Computed values

Within SevenNet-l3i5 (machine-learned potential), neutral Cd_{Mg} in Cd3 Mg2 Te6 Zn1 [P-4m2] (24-atom simulation cell, with respect to the elemental phases) is found to have a formation energy E_f of 0.8 eV.

Neutral Va_{Ba} in Ag2 Ba1 In1 Se4 [I-42m] (32-atom simulation cell, with respect to the elemental phases) was studied in DFT-HSE06 (remark: doubtful: it includes the strain energy of another functional's geometry), where its formation energy E_f equals 6.8 eV.

Neutral Va_{In} in In2 La6 O1 [Fm-3m] (36-atom simulation cell, with respect to the elemental phases) was studied in DFT-PBEsol, where its formation energy E_f equals 3.1 eV.

Neutral Va_{In} (site 3 of 3) in ordered Sc0.625In0.375N [Pmmm] (32-atom simulation cell, with respect to the elemental phases) was studied in N12 (remark: doubtful: it includes the strain energy of another functional's geometry), where its formation energy E_f equals 4.3 eV.

A neutral Ti vacancy in TiWMn4 [F-43m] (24-atom cell, from the pure elements) was studied in MACE-MPA-0 (machine-learned potential), where its formation energy E_f equals 4.0 eV.

Within DFT-r2SCAN, neutral Va_{P} (site 1 of 2) in Ca1 Na2 O7 P2 [P-1] (48-atom simulation cell, with respect to the elemental phases) (remark: doubtful: it includes the strain energy of another functional's geometry) is found to have a formation energy E_f of 15.6 eV.

Within r2SCAN+SOC, neutral Ta_{W} in N5 Ta3 W2 [P-6m2] (40-atom simulation cell, with respect to the elemental phases) (remark: doubtful: the cell isn't fully relaxed) is found to have a formation energy E_f of -2.7 eV.

Within DFT-r2SCAN, neutral S_{Sn} in S4 Sn1 Ti1 [P222_1] (24-atom simulation cell, with respect to the elemental phases) is found to have a formation energy E_f of 2.2 eV.

Within MACE-MPA-0+D3(BJ) (machine-learned potential), neutral Y_{Sc} in Al1 In1 N4 Sc1 Y1 [P2/m] (32-atom simulation cell, with respect to the elemental phases) is found to have a formation energy E_f of 1.0 eV.

A neutral Cl vacancy in PdFeCl4 [I-4] (24-atom cell, from the pure elements) was studied in DFT-PBEsol, where its formation energy E_f equals 2.2 eV.

Within MACE-MPA-0 (machine-learned potential), neutral Va_{Ga} in Al3 Ga2 Mg3 Pd1 [P31m] (27-atom simulation cell, with respect to the elemental phases) is found to have a formation energy E_f of 1.0 eV.

Neutral Va_{Al} in Al1 Pd1 Pt1 [Pnma] (24-atom simulation cell, with respect to the elemental phases) was studied in OFR2 (remark: doubtful: it includes the strain energy of another functional's geometry), where its formation energy E_f equals 3.2 eV.